At the rev-vdW-DF2 level, the reaction CH2CH* → C2H2* + H* on W(110) (remark: not checked against measurements) shows a Δ_rE for separately adsorbed species of -1.31 eV. At the DFT-LDA level, polar orthorhombic ZrO2 (space group Pca2₁) ((011) film with ε_xx = ε_yy = +1% in the film plane, monodomain, index 1 for the long axis, index 3 for the polarization direction relative to fluorite) (remark: not checked against measurements) shows an elastic constant C11 of 373 GPa, an elastic constant C22 of 378 GPa, an elastic constant C33 of 366 GPa, an elastic constant C23 of 125 GPa, an elastic constant C13 of 115 GPa and an elastic constant C12 of 149 GPa. According to r²SCAN, Al at the Σ3 (111)[1-10] symmetric tilt grain boundary (coherent twin) in fcc Rh (1.33 solute atoms per nm²) (remark: this method missed its lab check) has a minimum segregation energy over all sites, relative to the most stable bulk Rh site (negative if bound) of -0.09 eV. According to HSE06 on r2SCAN+rVV10 geometries, a 5-layer stack of MoS2 in AbA BcB CbC BcB CaC stacking (stacking order: bottom → top, anions: uppercase) (remark: not checked against measurements) has a calculated energy gap of 1.50 eV. At the harmonic transition-state theory on r2SCAN+rVV10//rev-vdW-DF2 level, the reaction Ru(acac)2(CO)2* → Ru(acac)2(CO)* + CO* on Ru(0001) precovered with 1.9 acac per nm² (1.59 nm² cell, acac: acetylacetonate) (remark: the same calculation in rev-vdW-DF2 missed its lab check on clean surfaces' barriers; the saddle has no imaginary mode on a rigid slab; may be too fast, as any rise to the separated fragments isn't counted) shows a log₁₀ of the forward rate constant k_f (s⁻¹) at 200 °C of 3.4, a log₁₀ of the forward rate constant k_f (s⁻¹) at 300 °C of 5.0 and a log₁₀ of the forward rate constant k_f (s⁻¹) at 400 °C of 6.1. According to HSE06 ΔSCF on r2SCAN+rVV10 geometries, a surface F atom (bonded to 2 Hf, and to Hf of the adsorbate; 0.1 Å above the adsorbate-free surface's top heavy atom) beside intact adsorbed HfCl4 on fluorinated monoclinic HfO2(001), with 7.6 bridging F per nm² (coverage 0.95 per nm²) (remark: its lab check passed, but had no case like this; one of several forms of this termination; the surface is metastable, as it has a lower form) has a F 1s core-level binding energy (CLBE, from the surface's pre-adsorption vacuum level, aligned to one measured peak) of 691.20 eV. According to r2SCAN+rVV10, the reaction Ge-O + HF → Ge-F + H-O of one molecule with one Ge-O bond in amorphous GeO2 (at one 1.76 Å bond picked for a low transition state, with the attacked Ge bonded to 4 O, and the leaving O to 2 Ge at an angle of 110° to the bond) (remark: a learned potential made the glass; the attacked bond doesn't fully break) has a ZPE correction to the TS energy (relative to the gas-phase molecule and the empty glass) of -0.01 eV and a ZPE(products) − ZPE(free reactant molecule) − ZPE(empty glass) of 0.10 eV. According to rev-vdW-DF2, the step in which surface-bound cyclopentadienyl reacts with one O adatom to leave the CCHCHCHCH ring and OH bound to Ir(111) (remark: this method missed its lab check) has an E_a relative to separately adsorbed reactants of 1.69 eV. According to r²SCAN, a Ga atom (bonded to 4 O; 3.51 Å from the defect) at interstitial H (charge -1; as a hydroxyl; nearest metals Ga at 2.4 Å, In at 2.5 Å, Zn at 2.6 Å, In at 2.6 Å and Ga at 3.5 Å) in amorphous InGaZnO4 cooled from the melt at 3 K/ps (remark: not checked against measurements; a learned potential made the glass; metals trap two of the electrons, and in HSE06 such forms are almost never as stable as charge +1; includes a lasting rearrangement of the glass; without the cell's charged background, about 0.2 eV higher per unit of positive charge; with the core hole its sign may differ) has an initial-state chemical shift of the Ga 1s binding energy from its mean in the defect-free film of 0.44 eV and an initial-state ΔBE(Ga 1s) vs. the same atom without the defect of 0.29 eV. According to PBEsol on r2SCAN geometries, interstitial N (1.0 Å outside the electrode's outer plane; nearest its centre are N at 0.0 Å, N at 1.3 Å and Al at 1.9 Å) in a stack of TiN(001)/a-Al2O3/TiN(001) MIM structure with 5.2 added oxygen atoms per nm² (remark: atoms' shifts narrowly missed their lab check; one small model of the interface; the stack has a lower, rebuilt form; includes a wider rearrangement of the stack; atoms move off their sites) has a defect-induced Ti 2p BE shift in the initial-state approximation (one atom, 3.2 Å from the defect center) of 0.02 eV, a defect-induced Al 2p BE shift in the initial-state approximation (one atom, 3.2 Å from the defect center) of -0.16 eV, a defect-induced Ti 2p BE shift in the initial-state approximation (one atom, 3.4 Å from the defect center) of 0.40 eV and a defect-induced N 1s BE shift in the initial-state approximation (one atom, 3.4 Å from the defect center) of -0.11 eV. According to B2GP-PLYP-D3(BJ)//ωB97X-D3(BJ), the gas-phase dissociation BMe3 → BMe2 + CH3 (remark: not checked against measurements) has a bond strength (BDE, 0 K) of 4.32 eV. According to PBE0-D3(BJ)//ωB97X-D3(BJ), the gas-phase dissociative electron attachment e⁻ + Ti(NMe2)2(OH) → Ti(NMe2)2 + OH⁻ (remark: not checked against measurements) has a thermochemical onset at 0 K of 3.52 eV.